{"compound": "amorphous HfO2 on amorphous InGaZn4O7", "system": "added In atom (bonded to 5 O at 2.00 to 2.30 Å; 0.6 Å into the amorphous HfO2 from the interface) at In on Hf's site (charge -1; 0.6 Å into the amorphous HfO2 from the interface) in a stack", "method": "HSE06", "remark": "one small model of the interface", "ground-state IAO charge of In [e]": 1.11}